Computed values

Calculations on SnCd4SeTe4 (R3m) with r2SCAN (remark: doubtful) yield a directional harmonic mean hole mass ⟨1/m_h*⟩⁻¹ of 0.374 m0.
With PBEsol, we obtain for Ca8BaAs6 (R-3) a directional harmonic mean hole mass ⟨1/m_h*⟩⁻¹ of 0.468 m0, an isotropic shear modulus μ (Hill approximation) of 19.24 GPa, a polycrystalline Young's modulus (Hill) of 49.42 GPa, an elastic constant C11 of 71.85 GPa and an elastic constant C12 of 34.13 GPa.
With PBEsol, we obtain for Al5InN4P2 (R3) a directional harmonic mean hole mass ⟨1/m_h*⟩⁻¹ of 0.739 m0, an isotropic shear modulus μ (Hill approximation) of 48.20 GPa, a polycrystalline Young's modulus (Hill) of 126.4 GPa, an elastic constant C11 of 217.3 GPa and an elastic constant C12 of 90.00 GPa.
Calculations on Pb3CaTe2Br4 (Pm) with TASK yield a directional harmonic mean hole mass ⟨1/m_h*⟩⁻¹ of 1.566 m0.
With LAK, we obtain for B5N4P (I-4) a directional harmonic mean hole mass ⟨1/m_h*⟩⁻¹ of 0.533 m0.
Calculations on NaKRbP (F-43m) with r2SCAN yield a directional harmonic mean hole mass ⟨1/m_h*⟩⁻¹ of 0.536 m0.
With r2SCAN+SOC, we obtain for Al2GaY3N6 (P3m1) a directional harmonic mean hole mass ⟨1/m_h*⟩⁻¹ of 2.054 m0.
With PBEsol, we obtain for half-Heusler SnCoTa (F-43m) a directional harmonic mean hole mass ⟨1/m_h*⟩⁻¹ of 1.218 m0, an isotropic shear modulus μ (Hill approximation) of 92.72 GPa, a polycrystalline Young's modulus (Hill) of 237.8 GPa, an elastic constant C11 of 332.8 GPa and an elastic constant C12 of 106.5 GPa.